As1 Ba2 P1 Zn1 [Ima2, #46] by MS1 → heat of formation -1.01 eV/atom